When tetragonal Cd2ZnMgLi4As4 (space group I-42m, no. 121) is calculated with DFT-LDA, the electron effective mass m* is 0.06 m_0.

When orthorhombic Bi2CdSr2 (space group Cmc21, no. 36) is calculated with r²SCAN, the electron effective mass m* is 0.05 m_0.

We ran GGA-PBEsol on monoclinic SrBa5O6 (space group C2/m, no. 12) (remark: doubtful) and found that its electron effective mass m* is 0.50 m_0.

We ran r2SCAN+rVV10 on orthorhombic InSnAgSe3 (space group Cmcm, no. 63) (remark: doubtful) and found that its electron effective mass m* is 0.23 m_0.